DFT results

[r2SCAN meta-GGA] NiAu4 [I4/m]: highest phonon frequency at q = 0 for the cell used in the calculation = 163.2 cm-1
[MS1] TiAs2O6F2 [P-3] (remark: doubtful: it includes the strain energy of another functional's geometry): E_f = -1.9 eV per atom
[r2SCAN meta-GGA] Au5Cu [P-62m], on the lattice of Au5Ag: c-axis resistivity scaling figure of merit (ρ_0λ) = 10.06 10⁻¹⁶ Ω m²
[HSE06 hybrid DFT] IrNiIn4 [P4/mmm], on the lattice of IrNiSn4: mean density of states in a window of roughly ±0.2 eV centred on E_F = 0.394 states/eV per atom
[r2SCAN meta-GGA] Cs3Au2Br [Immm]: E_f = -0.9 eV per atom
[GGA-PBEsol] ordered Cs0.25Rb0.75O [C2]: atomic volume = 22 Å^3/atom
[GGA-PBEsol] Cu2InAlTe4 [I-42m]: directionally averaged hole effective mass (harmonic mean) = 0.121 m0, arithmetic mean of the Voigt and Reuss shear moduli = 23.01 GPa, E_Hill = 60.52 GPa, single-crystal elastic constant C11 = 73.19 GPa, single-crystal elastic constant C12 = 44.95 GPa
[r2SCAN meta-GGA] MoGeSi [C2/m]: electrical resistivity at 300 K = 19 μΩ-cm
[GGA-PBEsol] CaMg5Se6 [C2/m], -0.5% biaxial strain in the (100) plane: atomic volume = 21 Å^3/atom
[PBEsol+U] LiZnPO4 [I-4]: lowest optical-branch frequency at the BZ center (negative for an imaginary mode) = 174.2 cm-1
[HSE06 hybrid DFT] Ti2MoAl2 [C2/m] (remark: without LO-TO splitting): top zone-centre optical mode = 363 cm-1
[r2SCAN+rVV10] HfNi2B2 [I4/mmm]: atomic volume = 10 Å^3/atom